## orthorhombic CuF5Zn2 (space group Cmcm)
r²SCAN0 results
high-frequency relative permittivity: 2.33
lowest zone-center optical phonon frequency: -98 cm^-1
ω_max(Γ) with LO–TO splitting: 561 cm^-1